DFT results

r2SCAN run on chalcomenite (CuSeO3·2H2O) finished: bulk modulus K = 48 GPa
r2SCAN run on tetragonal Au3MgSr2Ge4 (space group P-4m2) finished: width of the hyperbolic frequency range = 0.00 eV, mean imaginary part of the interband dielectric function from 800 to 2500 nm = 34
r2SCAN+U run on La4Co3FeO12 (space group P-1) finished: shear modulus G = 79.4 GPa, elastic modulus = 207 GPa, Poisson's ratio σ = 0.31, density ρ = 7.06 g/cm³, bulk modulus = 179 GPa, universal anisotropic index = 0.16
r2SCAN run on PdInGe (space group F-43m) finished: shear modulus G = 21.8 GPa, elastic modulus = 61.0 GPa, Poisson's ratio σ = 0.40, density ρ = 8.16 g/cm³, bulk modulus = 99.4 GPa, universal anisotropic index = 0.04
r2SCAN run on hexagonal AlZnGd (space group P63/mmc) finished: ħω_p = 4.51 eV, vF,rms = 6.23 ×10⁵ m/s, λ × ρ0 = 15.4 ×10⁻¹⁶ Ω m², lowest Drude plasma frequency = 3.67 eV, largest intraband plasma frequency = 5.84 eV, ρλ product along the best axis = 9.67 ×10⁻¹⁶ Ω m²
HSE06 run on orthorhombic AlIn3F6 (space group Immm) finished: calculated Eg (direct) = 3.95 eV, calculated E_gap with SO coupling = 3.51 eV
r2SCAN run on tetragonal RhCs2Cl2F4 (space group I4/mmm) finished: me* = 49.00 m_e
r2SCAN run on orthorhombic Ta2TiSi6 (space group C222) finished: unscreened Drude ħω_p = 3.92 eV, minimum Drude plasma frequency over polarization directions = 3.60 eV, lowest bulk plasmon energy = 20.71 eV, solar energy absorption of an opaque layer = 50 %, daylight transmittance of a 10 nm film = 19 %, width of the hyperbolic frequency range = 0.00 eV
r2SCAN+rVV10 run on orthorhombic Bi2ZnSrK2 (space group Pmc21) finished: interband part of Im ε(ω) at a photon energy of 3 eV = 13, interband part of Im ε(ω) at a photon energy of 5 eV = 4.9
r2SCAN run on tetragonal Ag2Pd9Sc (space group P4/mmm) finished: V/N = 15.5 A^3/atom
GW (G0W0@HSE06) run on tetragonal Ag3AsSe4 (space group I-42m) finished: Z_VBM = 0.74, quasi-particle pole strength at the conduction band bottom = 0.76
r2SCAN run on orthorhombic GaInSrBa (space group Amm2) finished: V/N = 36.0 A^3/atom
r2SCAN run on orthorhombic Zn5Pd6Mg (space group Cmmm) finished: ħω_p = 6.79 eV, vF,rms = 10.9 ×10⁵ m/s, λ × ρ0 = 12.2 ×10⁻¹⁶ Ω m², lowest Drude plasma frequency = 5.75 eV, largest intraband plasma frequency = 8.44 eV, ρλ product along the best axis = 8.09 ×10⁻¹⁶ Ω m²
r2SCAN run on monoclinic In2Nb5 (space group C2/m) finished: per-atom electron population of the occupied Nb(4d) states = 4.2, mean energy of the filled niobium 4d states measured from the Fermi level = -1.76 eV, per-atom electron population of the occupied In(5s) states = 1.0, mean energy of the filled indium 5s states measured from the Fermi level = -6.34 eV, per-atom electron population of the occupied In(5p) states = 2.3, mean energy of the filled indium 5p states measured from the Fermi level = -2.59 eV
r2SCAN+rVV10 run on AsS5F (space group P1) finished: V/N = 22.8 A^3/atom
r2SCAN+rVV10 run on CuSn2TeS3 (space group R-3m), 119Sn Mössbauer spectrum finished: average Mössbauer isomer shift (IS) referenced to CaSnO3 or SnO2 = 2.11 mm/s